First-principles data

We ran HISS + transition-state theory with a kT/h prefactor on an N vacancy near the pseudomorphic Al0.5Ga0.5N/GaN(0001) interface (1.6 Å into the GaN from interface 1, the Ga face, (0001), of GaN against Al0.5Ga0.5N, total charge +2, reaction: H in the N vacancy → the vacancy + H on a nearby anion) (remark: one path at one site in one model; not checked against measurements) and found that its log10 of the zero-point-corrected forward rate per second (at 125 °C) is -20.3, its log10 of the zero-point-corrected forward rate per second (at 400 °C) is -6.5, its log10 of the zero-point-corrected reverse rate per second (at 125 °C) is 1.1 and its log10 of the zero-point-corrected reverse rate per second (at 400 °C) is 6.2.
When SiH2Cl2 on the 0.25 ML fcc-O (2×2) precovered Pt(111) surface (coverage 0.94 per nm², reacted: split into SiCl2 (on O and Pt), H (on Pt) and OH (with O from the surface, unbound), 2 Si-H bonds opened) is calculated with r2SCAN+rVV10 (remark: not checked against measurements; other products may be lower), the reactive adsorption energy from the gas (negative if exothermic) is -3.93 eV.
When a cobalt substitutional on aluminum in InAl3As4 (P-43m) (an ordered alloy) is calculated with DFT-r2SCAN (remark: this charge state isn't settled), the Bader charge of the Co atom (defect charge 0) is 0.52 e.
When Co/Si-terminated CoSi2(110) with adsorbed CoF is calculated with rev-vdW-DF2 (remark: this method missed its lab check; some starts fell apart, so it may be short-lived), the formation energy (against Co(s), HF(g) and H2(g)) is 0.01 eV.
When a 2D SiGeSeTe sheet with the SnS prototype structure, Si and Se on the upper face and Ge and Te on the lower face (in a form with the polar displacement turned along the zigzag axis, on the polar form's lattice) is calculated with r2SCAN+rVV10 (remark: not checked against measurements; the gap closes away from the polar form, so it's sensitive to the k-mesh), the energy relative to the polar form is 533.27 meV per 4-atom cell.
When intergranular diffusion of tin along the Σ3(112)[1-10] symmetrical tilt boundary of bcc molybdenum is calculated with RPBE (remark: the same calculation in r2SCAN missed its lab check), the migration barrier of the pair of substitutional Sn and a vacancy on Mo sites (along [1-10]) is 1.68 eV and the migration barrier of the pair of substitutional Sn and a vacancy on Mo sites (along [11-1]) is 1.42 eV.
We ran B3LYP-D4/C-PCM on the aqueous cleavage of the Si-H bond of SiH-H on an edge of a ten-atom cage cut from silicon and capped with H, as on a (100) face (a cluster model of silicon) by OH⁻ with N(CH3)4⁺ (3 further explicit waters, etchant at 1 mol/L, its parts already together, associative path) (remark: this method missed its lab check; B3LYP-D4 and ωB97M-V disagree, so the saddle may be misplaced) and found that its Gibbs energy rise at 25 °C (between the two points that set ωB97M-V's barrier) is 86.2 kJ/mol.
When a surface O atom (bonded to H, and to Sn of the adsorbate; accepting an H bond from O; 0.5 Å above the adsorbate-free surface's top heavy atom) beside the adsorbed product of the step O-Sn(NMe2)3* + H2O → O-Sn(NMe2)2(OH)* + HNMe2 (earlier: Sn(NMe2)4 binds at O-H and loses NMe2 as HNMe2) on OH-terminated β-Ga2O3(010) with 5.8 terminal and 5.8 bridging hydroxyls per nm² (coverage 0.73 per nm²) is calculated with r2SCAN on r2SCAN+rVV10 geometries (remark: the product may have lower forms), the Bader charge of O (ground state) is -1.29 e and the Bader charge of O (with the core hole, counting its charge) is -0.80 e.
We ran optB88-vdW//rev-vdW-DF2 on SiH2I2* dissociation to SiH2I* + I* over F-precovered (15.4 nm⁻²), Si-terminated C54-TiSi2(111) (1.36 nm² cell) (remark: the same calculation in rev-vdW-DF2 missed its lab check on clean surfaces' barriers; the layer has a lower arrangement that the search missed; the surface itself rearranges; counts from the reactant's rearranged layer; the top may be too high, as its layer is in a higher form than the reactant's; may include a further rebuilding of the surface) and found that its energy of the transition state relative to the gas-phase reactant is 1.85 eV.
When a perovskite BaTiO3/BaZrO3 (001) superlattice (1 and 1 cation planes in turn, stress-free, space group Amm2, pseudocubic axes a ≤ b, single domain at 0 K and fixed strain) is calculated with r2SCAN+rVV10 with PBEsol's Born charges and ε∞ (remark: this method missed its lab check; the cell is polar, so this may be a frozen ferroelectric's response), the mean static permittivity is 38.1, the static permittivity normal to the layers is 54.1, the static permittivity along a is 30.2, the static permittivity along b is 30.2 and the static permittivity along c is 54.1.
We ran PBEsol on r2SCAN+rVV10 geometries on a free-standing HfO2 slab (parent phase: antipolar orthorhombic Pbca, orientation: (100), cation layers: 6) (indexed on a 10.0 × 5.2 × 5.0 Å cell, with 1 × (O replaced by NH) on each face per 26 Å² cell) (remark: not checked against measurements; the bare film is only metastable) and found that its energy change from the bare film (per O replaced by NH, taking up NH3 and giving off H2O, negative if favorable) is 1.170 eV.
We ran DFT-r2SCAN on Ni diffusion along the coincidence interface of Rh(111) with Al-terminated α-Al2O3(0001) (matched at 3:1 surface cells, rotated by 30°, Al2O3 strained by -2.2% and -2.2%) (remark: this method missed its lab check; an idealized interface; the cell's two interfaces act on each other across the thin layer) and found that its migration barrier of the pair of substitutional Ni and a vacancy on Rh sites (along [-101]) is 1.52 eV, its migration barrier of the pair of substitutional Ni and a vacancy on Rh sites (along [1-21]) is 1.52 eV, its migration barrier of the Ni interstitial or interstitialcy (along [-101]) is 1.44 eV and its migration barrier of the Ni interstitial or interstitialcy (along [1-21]) is 1.44 eV.